DFT results

TaSi4GeC4 in Cm was studied in PET-OMat-S (machine-learned potential), where its incompressibility equals 160 GPa.
Nb₂Se₅ in C2/m, monoclinic was studied in MACE-MPA-0 (machine-learned potential) (remark: doubtful: it relaxed to a cell whose proportions differ from the given one's by over 8%), where its incompressibility equals 20 GPa.
Rb₆Cl₂I₃Br in C2, monoclinic was studied in DFT-PBEsol, where its incompressibility equals 13 GPa.
Na2AsH in I4mm was studied in DFT-PBEsol, where its incompressibility equals 20 GPa.
Within DFT-PBEsol, Ni₆SnAs in P4/mmm, tetragonal is found to have an incompressibility of 201 GPa.
Hg2ZnSe2Te in I-4m2 was studied in DFT-PBEsol, where its incompressibility equals 51 GPa.
Within DFT-PBEsol, W₄VC₅ in P6̄m2, hexagonal is found to have an incompressibility of 383 GPa.
Within rVV10, TlVF₆ in R3̄m, rhombohedral is found to have an incompressibility of 26 GPa.
Within DFT-PBEsol, BaTiV₂O₈ in C2/m, monoclinic is found to have an incompressibility of 54 GPa.
CaRh₂GaSi in I4mm, tetragonal was studied in hybrid DFT (HSE06), where its incompressibility equals 113 GPa.
Pb3Sn2CdTe6 in C2/m was studied in MACE-MPA-0 (machine-learned potential), where its incompressibility equals 38 GPa.
BaLa₂O₂ in I4/mmm, tetragonal was studied in HISS, where its incompressibility equals 29 GPa.